{"compound": "Na2PbO2", "space_group": "C2/c, #15", "method": "GGA-PBE", "remark": "doubtful", "direction-averaged hole mass m_h (harmonic mean) [m0]": 7.274}
{"compound": "Na2WO4", "space_group": "Fd-3m", "system": "+0.8% biaxial strain in the (001) plane", "method": "DFT-LDA", "direction-averaged hole mass m_h (harmonic mean) [m0]": 4.269}
{"compound": "SrCaO2", "space_group": "R-3m", "system": "-1.2% uniaxial strain along [0001]", "method": "r²SCAN", "direction-averaged hole mass m_h (harmonic mean) [m0]": 0.887, "total energy per atom referenced to zero strain [meV atom⁻¹]": 1.136, "uniaxial normal stress (compression negative) [GPa]": -1.949}
{"compound": "Zr2TiGeO8", "space_group": "Cm", "system": "at 20 GPa", "method": "r²SCAN", "remark": "doubtful", "direction-averaged hole mass m_h (harmonic mean) [m0]": 3.926}